First-principles data

With r²SCAN, we obtain for the ISF lying in the (111) plane of BN (boron nitride) (space group F-43m) (ε_⊥ = −3% (tension positive), energies as enthalpies at the resulting constant normal stress, period 47 Å) (remark: not checked against measurements; a shift away from the gap comes only from the repetition) a theoretical band gap narrowing of -0.045 eV, a valence band edge relative to the perfect crystal's of -0.010 eV and a conduction band edge relative to the perfect crystal's of 0.036 eV. With TASK on r2SCAN geometries, we obtain for the inversion domain boundary of the type IDB* on (10-10) in AlN (space group P63mc) (under 2% compressive biaxial strain in the plane, repeated every 30 Å) (remark: not checked against measurements) a theoretical band gap narrowing of 0.079 eV, a valence band edge relative to the perfect crystal's of 0.063 eV and a conduction band edge relative to the perfect crystal's of -0.016 eV. With HSE06 on r2SCAN geometries, we obtain for the IDB*-type inversion domain boundary on the (10-10) plane of CdS (cadmium sulphide) (space group P6_3mc) (faults at 30 Å intervals, with lateral offset from the ideal structure, compressive in-plane strain of 2% along both axes) (remark: not checked against measurements; a shift away from the gap comes only from the repetition) a theoretical band gap narrowing of -0.004 eV, a valence band edge relative to the perfect crystal's of 0.008 eV and a conduction band edge relative to the perfect crystal's of 0.011 eV. With r²SCAN, we obtain for the antiphase boundary on (110) in ZnTe (space group F-43m) (after sliding sideways from the ideal structure, under 2% compressive biaxial strain in the plane, repeated every 31 Å) (remark: not checked against measurements) a theoretical band gap narrowing of 1.097 eV, a valence band edge relative to the perfect crystal's of 0.362 eV and a conduction band edge relative to the perfect crystal's of -0.735 eV. With HSE06 on r2SCAN geometries, we obtain for the Holt IDB on the (10-10) plane of InN (indium(III) nitride) (space group P6_3mc) (translation state displaced in-plane from the ideal structure, recurring with a period of 31 Å) (remark: not checked against measurements; the cell has little or no gap; a shift away from the gap comes only from the repetition) a theoretical band gap narrowing of 0.676 eV, a valence band edge relative to the perfect crystal's of 0.826 eV and a conduction band edge relative to the perfect crystal's of 0.150 eV. With HSE06 on r2SCAN geometries, we obtain for the anti-phase boundary on the (110) plane in AlAs (aluminum arsenide) (space group F-43m) (translation state displaced in-plane from the ideal structure, recurring with a period of 30 Å) (remark: not checked against measurements) a theoretical band gap narrowing of 0.559 eV, a valence band edge relative to the perfect crystal's of 0.477 eV, a conduction band edge relative to the perfect crystal's of -0.082 eV and a theoretical band gap without the fault of 2.088 eV. With r²SCAN, we obtain for the (0001) stacking fault (3,2) in SiC (silicon carbide) (space group P6_3mc) (4H polytype, Zhdanov symbol read towards the Si-terminated face, fault-fault separation of 53 Å) (remark: not checked against measurements) a theoretical band gap narrowing of 0.195 eV, a valence band edge relative to the perfect crystal's of 0.004 eV and a conduction band edge relative to the perfect crystal's of -0.190 eV. Calculations on the coherent twin boundary on (111) in ZnSe (space group F-43m) (a rotation twin, repeated every 36 Å) with r²SCAN (remark: not checked against measurements; a shift away from the gap comes only from the repetition) yield a theoretical band gap narrowing of -0.003 eV, a valence band edge relative to the perfect crystal's of 0.003 eV and a conduction band edge relative to the perfect crystal's of 0.006 eV. With HSE06 on r2SCAN geometries, we obtain for the coherent twin boundary on (111) in InAs (space group F-43m) (a rotation twin, under 3% tensile strain along the plane's normal, counting the work against that constant stress, repeated every 36 Å) (remark: not checked against measurements; a shift away from the gap comes only from the repetition) a theoretical band gap narrowing of -0.006 eV, a valence band edge relative to the perfect crystal's of 0.003 eV and a conduction band edge relative to the perfect crystal's of 0.008 eV. Calculations on the anti-phase boundary on the (110) plane in GaSb (gallium antimonide) (space group F-43m) (biaxially stretched by 2% in the plane, recurring with a period of 30 Å) with HSE06 on r2SCAN geometries (remark: not checked against measurements; the cell has little or no gap) yield a theoretical band gap narrowing of 0.132 eV, a valence band edge relative to the perfect crystal's of 0.130 eV, a conduction band edge relative to the perfect crystal's of -0.002 eV and a theoretical band gap without the fault of 0.364 eV. With TASK on r2SCAN geometries, we obtain for the four-layer ABC-stacked (cubic) inclusion on (0001) in BeO (beryllia) (space group P6_3mc) (two interfaces together, periodic repeat of 52 Å) (remark: not checked against measurements) a theoretical band gap narrowing of 0.609 eV, a valence band edge relative to the perfect crystal's of 0.117 eV and a conduction band edge relative to the perfect crystal's of -0.491 eV. Calculations on the inversion domain boundary of the type IDB* on (11-20) in GaP (space group P63mc) (repeated every 29 Å) with r²SCAN (remark: not checked against measurements; a shift away from the gap comes only from the repetition) yield a theoretical band gap narrowing of 0.000 eV, a valence band edge relative to the perfect crystal's of -0.012 eV and a conduction band edge relative to the perfect crystal's of -0.013 eV. Calculations on the CTB on (111) in InSb (indium(III) antimonide) (space group F-43m) (rotation twin, +2% biaxial in-plane strain (tension positive), recurring with a period of 34 Å) with HSE06 on r2SCAN geometries (remark: not checked against measurements; the cell has little or no gap) yield a theoretical band gap narrowing of 0.119 eV, a valence band edge relative to the perfect crystal's of 0.110 eV, a conduction band edge relative to the perfect crystal's of -0.009 eV and a theoretical band gap without the fault of 0.188 eV. Calculations on the intrinsic stacking fault on (111) in InP (space group F-43m) (under 2% compressive biaxial strain in the plane, repeated every 48 Å) with HSE06 on r2SCAN geometries (remark: not checked against measurements; a shift away from the gap comes only from the repetition) yield a theoretical band gap narrowing of -0.002 eV, a valence band edge relative to the perfect crystal's of 0.009 eV and a conduction band edge relative to the perfect crystal's of 0.010 eV. Calculations on the prismatic-plane stacking fault on (11-20) in GaN (gallium(III) nitride) (space group P6_3mc) (fault vector 1/2[1-101], fault spacing 30 Å) with HSE06 on r2SCAN geometries (remark: not checked against measurements) yield a theoretical band gap narrowing of 0.093 eV, a valence band edge relative to the perfect crystal's of 0.073 eV, a conduction band edge relative to the perfect crystal's of -0.019 eV and a theoretical band gap without the fault of 3.214 eV. With HSE06 on r2SCAN geometries, we obtain for the coherent twin boundary on (111) in AlSb (space group F-43m) (a rotation twin, under 2% tensile biaxial strain in the plane, repeated every 36 Å) (remark: not checked against measurements; a shift away from the gap comes only from the repetition) a theoretical band gap narrowing of 0.054 eV, a valence band edge relative to the perfect crystal's of -0.003 eV and a conduction band edge relative to the perfect crystal's of -0.057 eV.